Calculated properties

crystal  symmetry  method  result
AgIrTe4  P2/m  r2SCAN+rVV10  volume per atom 26.4 Å³ per atom
Ga3Ni2Ti3  P-62m  DFT (r2SCAN)  imaginary dielectric function ε2 (interband only) at 0.5 eV 59; imaginary dielectric function ε2 (interband only) at 0.75 eV 32; imaginary dielectric function ε2 (interband only) at 1 eV 39; imaginary dielectric function ε2 (interband only) at 1.25 eV 49; imaginary dielectric function ε2 (interband only) at 1.5 eV 34; imaginary dielectric function ε2 (interband only) at 2 eV 27